DFT results

[r2SCAN] SrY2Si6 (space group P6/mmm, no. 191): distance between nearest silicon atoms = 2.31 Å, nearest-neighbour Y–Si distance = 3.14 Å, nearest-neighbour Sr–Si distance = 3.17 Å